According to r²SCAN, Ca1 Sn12 Sr3 in P4/mmm has a bulk modulus B0 of 46 GPa.

At the r2SCAN+U level, In1 Ni1 O6 Te1 in P4_2nm shows a bulk modulus B0 of 165 GPa.

At the r²SCAN level, Rh2PtSn in P4/mmm shows a bulk modulus B0 of 224 GPa.

At the r2SCAN+rVV10 level, Al2 Ba1 Te4 in Cccm shows a bulk modulus B0 of 26 GPa.